Simulation summary

reaction Si(CH3)(N(CH3)2)* → N(CH3)2* + SiCH3* on W(110) by rev-vdW-DF2 => r(Si···N) of the scissile bond in the transition structure 2.54 Å, magnitude of the TS imaginary frequency with the slab atoms held fixed 195 cm⁻¹, net charge on the adsorbate at the saddle point (Bader partitioning) -0.49 e, zero-point energy contribution to the forward activation barrier -0.05 eV